Calculated properties

Sr2HFBr2 [P-4m2, #115], on the lattice of Ba2HFBr2; MVS; mean electron mass: 0.57 m_e
Ba2BiO3F [P4/nmm]; LAK (remark: doubtful: it includes the strain energy of another functional's geometry); energy of formation: -2.55 eV/atom
Ti4AlC2N3 [R3m, #160]; RPA@r²SCAN; energy of formation: -1.33 eV/atom
NbMn2Fe [P4/mmm]; r²SCAN (remark: doubtful: it relaxed to a cell whose proportions differ from the given one's by over 8%); lowest optical phonon at the zone centre (negative if imaginary): 150.1 cm⁻¹
C6Al2Cl10N2S4 [P-1], -2% uniaxial strain along [001]; r²SCAN+D4 (remark: doubtful); mean electron mass: 2.10 m_e
ZnInAsS [R3m, #160]; GGA-PBEsol; energy of formation: -0.39 eV/atom
TaNiSi3 [Cmmm]; GGA-PBEsol; energy of formation: -0.26 eV/atom
Ba2CoPO6 [Fm-3m, #225], on the lattice of Sr2CoPO6; r²SCAN; net moment: 0.40 μB/atom
C6H3F5O3Se [P-1, #2]; r²SCAN+D3(BJ); lowest optical phonon at the zone centre (negative if imaginary): 17.62 cm⁻¹
Sc2In2Al3N7 [Cm, #8]; GGA-PBEsol; volume: 10.5 Å³/atom
Ca2YRuO6 [C2/m], on the lattice of Ca2ScRuO6; GGA-PBEsol; net moment: 0.30 μB/atom
Lu9Al3SO2 [P-3m1]; HSE; volume: 21.2 Å³/atom
Pd5AuSn3 [P63/mcm, #193], at 2.5 GPa; PET-OMAD-S (machine-learned potential); volume: 16.5 Å³/atom
SnPb2STe2 [C2/c]; HSE; calculated band gap: 0.48 eV
C16H6F4N2O2 [P21/c, #14]; r²SCAN+D3(BJ)-ATM (remark: doubtful); mean electron mass: 4.15 m_e
W2S3Se [R3m, #160], R3m order with 15% unlike pairs; rVV10; energy relative to the R3m order with 20% unlike pairs: 1.140 meV/atom
PtAg15 [P-6m2]; r²SCAN; volume: 17.2 Å³/atom
Sr2MgS3 [P-3m1, #164]; r²SCAN; energy of formation: -2.13 eV/atom
MnCo2Ga3 [P4/mmm, #123]; MS1 (remark: doubtful); volume: 12.1 Å³/atom
SiTe [Cm, #8]; rVV10 (remark: doubtful: the gap is so narrow that the bands may be inverted); hole mass (harmonic mean over directions): 0.363 m_e
GaBP2 [R3m, #160], on the lattice of GaBAs2; r²SCAN; shear modulus (Hill average): 65.13 GPa; Young's modulus (Hill average): 143.4 GPa; elastic constant C11: 139.6 GPa; elastic constant C12: 22.77 GPa; elastic constant C13: 8.28 GPa
RuAl4Ni5 [P3m1]; AM05; net moment: 0.18 μB/atom
Zr3InN2 [P63/mmc, #194], at 16 GPa; GGA-PBEsol; volume: 14.1 Å³/atom
Pb4HgTe5 [C2/m, #12]; GFN1-xTB (tight binding); volume: 29.6 Å³/atom